Calculated properties

With DFT (PBEsol), we obtain for LuPd2Sb (Fm-3m) a formation energy per atom of -0.85 eV atom⁻¹.
Calculations on Ag1 Cu2 Ru1 (P2/m, #10) with optB86b-vdW yield a DOS near EF (about ±0.2 eV) of 0.458 states/eV per atom and a mean Fermi velocity ⟨vF⟩ of 4.777 10⁵ m/s.
With DFT (PBEsol), we obtain for Cd3 Hg2 S3 Se2 (Imm2, #44) a formation energy per atom of -0.42 eV atom⁻¹.
Calculations on TaCo (Pm-3m) (-3% biaxial strain in the (001) plane, other dimensions held) with DFT (r2SCAN) (remark: not the ground state) yield a DOS near EF (about ±0.2 eV) of 0.331 states/eV per atom, a mean Fermi velocity ⟨vF⟩ of 4.993 10⁵ m/s, a spin polarization around the Fermi energy of 38.18 % and a largest atomic spin magnetic moment of 1.625 μB.
Calculations on CH4N2Te (Pnma) with TPSS yield a theoretical lowest direct band-gap energy E_dir of 2.994 eV.
With HSE06+BSE, we obtain for ZnMoO4 (C2/c) a lowest direct exciton binding energy of 0.856 eV, an energy of the first bright exciton of 3.639 eV and a real part of the complex refractive index at 589 nm with excitonic effects of 2.373.
With DFT (r2SCAN), we obtain for tetragonal Be12Ti a formation energy per atom of -0.16 eV atom⁻¹.
With DFT (r2SCAN), we obtain for NaSrSbCl6 (P312) a formation energy per atom of -1.82 eV atom⁻¹.